Task: estimate the LAK result for tetragonal carbon diselenide (P4₂/mnm, No. 136) (+0.75% shear, axes [110] and [001]).
Answer: computed minimum vertical band gap 2.651 eV

Task: estimate the LAK result for cubic Na₂RbAsF₆ (Fm3̄m, No. 225).
Answer: cell volume per atom 19.7 Å³ per atom

Task: estimate the r2SCAN meta-GGA result for tetragonal SiS2 (I-42d) (+1.2% shear strain between [110] and [001]).
Answer: energy relative to the unstrained structure 0.365 meV atom⁻¹ and τ_shear 0.434 GPa

Q: What does HSE06 hybrid DFT give for trigonal TiSeO (P3₁, No. 144) (remark: doubtful)?
A: The direction-averaged hole mass m_h (harmonic mean) is 1.435 m_e.